| Crystal | Symmetry | System | Theory | Remark | Result |
|---|---|---|---|---|---|
| ordered AlSe0.75S0.25 | No. 156 | biaxially strained by +3% in the (0001) plane | PBE+D3(BJ) | without LO-TO splitting | top zone-centre optical mode 455 cm⁻¹ |
| Fe5CdO8 | F-43m | at 3 GPa | DFT-LDA | - | density of states N(E) averaged over approximately EF ± 0.4 eV 0.705 states/eV per atom; spin polarisation of the electronic states near the Fermi level -29.82 %; maximum atom-resolved spin moment 3.637 Bohr magnetons |
| AsGaInP | No. 6 | (100) in-plane biaxial strain of +3%, no out-of-plane cell relaxation | DFT-LDA | - | E_strained − E_unstrained 21.36 meV/atom; average in-plane stress (tensile positive) 4.492 GPa |
| ordered CsI0.5Br0.5 | No. 123 | - | GGA-PBEsol | - | ΔEf -1.79 eV/atom |
| NiPtV | No. 44 | +2% [100] uniaxial strain, lateral dimensions fixed | SCAN | - | density of states N(E) averaged over approximately EF ± 0.2 eV 0.774 states/eV per atom; average Fermi velocity 3.564 10⁵ m/s |
| Al2Ga4P3As3 | P1 | -1% uniaxial strain along [010] | r2SCAN meta-GGA | - | E_strained − E_unstrained 0.863 meV/atom; uniaxial stress σ (positive in tension) -1.301 GPa |
| Ge2Sc2Te5 | No. 164 | -1.5% axial strain in the [1-100] direction | GLLB-SC | - | calculated band-gap energy 1.00 eV |
| AsBrCdHg | No. 160 | - | GGA-PBEsol | without LO-TO splitting | top zone-centre optical mode 196 cm⁻¹ |